Ir_i in amorphous Nb₂O₅ (cell average, taking the minimum-energy configuration from each cell) was studied in DFT-r2SCAN (remark: not checked against measurements; a learned potential made the glass), where its E(3+/1+) - E_VBM equals 2.01 eV.

Within DD-r2SCAN, In on Hf's site next to Nb on Hf's site in monoclinic HfO2 [P21/c] (net spin 1 μB at charge -1 and 2 μB at charge -2, in a metastable form at charge -1) (remark: the pair isn't bound at some charges) is found to have an E(1−/2−) - E_VBM of 5.11 eV and an E_CBM - E(1−/2−) of 1.47 eV.

Within DFT-r2SCAN, O(C) in cubic diamond (C) (net magnetization 1 μB (q = -1), 0 μB (q = -2)) (remark: one charge would lose its carrier to a band; this method missed its lab check) is found to have an E(1−/2−) - E_VBM of 4.62 eV and an E_CBM - E(1−/2−) of -0.26 eV.

Taᵢ in zircon-type HfSiO₄ was studied in G₀W₀@r2SCAN + r2SCAN relaxation energies (remark: a lower state may be missing; spin-orbit coupling matters here, and is left out; less sure for a partly filled d or f shell; the host's gap may be too narrow; not converged with the cell's size; not checked against measurements), where its E(2+/1+) - E_VBM equals 5.13 eV and its E(1−/2−) - E_VBM equals 6.65 eV.

Within G₀W₀@r2SCAN + r2SCAN relaxation energies, W on Zn's site in MgZnO2 [Pmc21] (an ordered alloy) (remark: spin-orbit coupling matters here, and is left out; less sure for a partly filled d or f shell; an unsure finite-size correction; the host's gap may be too narrow; not converged with the cell's size; not checked against measurements) is found to have an E(4+/3+) - E_VBM of 1.38 eV.

Pd(Sc) in cubic Sc₂O₃ (8a site, CN = 6 (O), d_avg = 2.12 Å) was studied in DD-RSH-CAM (remark: less sure for a partly filled d or f shell; a charge may not be stable; the host's gap may be too wide), where its E(1+/0) - E_VBM equals 2.92 eV, its E_CBM - E(1+/0) equals 4.36 eV, its E(0/1−) - E_VBM equals 3.09 eV and its E_CBM - E(0/1−) equals 4.18 eV.

Within r2SCAN+rVV10 + spin-orbit coupling, interstitial Mo inside the layer of free-standing monolayer MoSi₂N₄ (remark: the same atoms are lower as another defect; such values missed their lab check) is found to have an E(1+/0) - E_VBM of 0.47 eV, an E_CBM - E(1+/0) of 1.43 eV, a vacuum-referenced (+1/0) charge transition level of -5.00 eV, an E(0/1−) - E_VBM of 2.21 eV, an E_CBM - E(0/1−) of -0.31 eV and a vacuum-referenced (0/-1) charge transition level of -3.26 eV.

Within DFT-HSE06, the Sn(Si)-P(Si) associate in alpha-quartz SiO₂ [P3₂21, #154] (total spin moment of 1 μB in the 0 charge state and 0 μB in the -1 charge state, with a metastable structure in the -1 charge state) is found to have an E(0/1−) - E_VBM of 5.28 eV and an E_CBM - E(0/1−) of 2.55 eV.

nickel interstitial in amorphous SiBCN with 8% hydrogen (cell average, taking the minimum-energy configuration from each cell) was studied in DFT-r2SCAN (remark: not checked against measurements; the glass is a bond-switching model; the guest binds to a flaw of the glass in some cells; charge or spin leaves the guest in some cells; an electronic state is unsure), where its E(2+/1+) - E_VBM equals 0.85 eV.

Within DD-RSH-CAM, Se on F's site in alpha-AlF3 [R-3c] (remark: the carriers may be the host's own; a charge may not be stable; the host's gap may be too wide; this method missed its lab check) is found to have an E(4+/3+) - E_VBM of 4.15 eV and an E_CBM - E(4+/3+) of 11.38 eV.

Within r2SCAN with HSE06 band edges, Ba(Te) in alpha-TeO₂ [P4₁2₁2, #92] (remark: the host's gap may be too narrow; the carriers probably lie mostly on the host's atoms) is found to have an E(0/2−) - E_VBM of 1.38 eV and an E_CBM - E(0/2−) of 2.79 eV.

Cr adatom on a freestanding 1T-phase HfS₂ monolayer was studied in DFT-HSE06 (remark: such values missed their lab check), where its E(2+/1+) - E_VBM equals 0.53 eV, its E_CBM - E(2+/1+) equals 1.66 eV, its vacuum-referenced (+2/+1) charge transition level equals -6.53 eV, its E(1+/0) - E_VBM equals 1.86 eV, its E_CBM - E(1+/0) equals 0.33 eV and its vacuum-referenced (+1/0) charge transition level equals -5.20 eV.

Within G₀W₀@r2SCAN + r2SCAN relaxation energies, Sn(S) in Zn₄SeS₃ [P4̄3m, #215] (chemically ordered alloy) (remark: a charge may not be stable; the host's gap may be too narrow; not converged with the cell's size; not checked against measurements) is found to have an E(1−/2−) - E_VBM of 3.07 eV.

Within DFT-HSE06, Wᵢ in Bi₃SbTe₆ [R3̄m, #166] (chemically ordered alloy) (remark: a lower state may be missing; spin-orbit coupling matters here, and is left out; less sure for a partly filled d or f shell; a charge may not be stable; this method missed its lab check) is found to have an E(3+/2+) - E_VBM of 0.46 eV, an E_CBM - E(3+/2+) of 0.26 eV, an E(2+/1+) - E_VBM of 0.64 eV, an E_CBM - E(2+/1+) of 0.08 eV, an E(1+/0) - E_VBM of 0.71 eV and an E_CBM - E(1+/0) of 0.01 eV.

The Zr(Al)-C(N) associate in AlN (lowest formation energy configuration for each q) was studied in DD-r2SCAN (remark: not checked against measurements), where its E(0/1−) - E_VBM equals 6.06 eV, its pressure derivative of the (0/-1) level position above the valence-band maximum equals 10 meV/GPa and its pressure coefficient of the energy separation from the (0/-1) level up to the CBM equals 34 meV/GPa.

Within DFT-HSE06, C(O) in Dy₂O₃ [Ia3̄, #206] (remark: an unsure finite-size correction; the host's gap may be too narrow; 4f levels left out) is found to have an E(6+/4+) - E_VBM of 1.37 eV and an E_CBM - E(6+/4+) of 4.09 eV.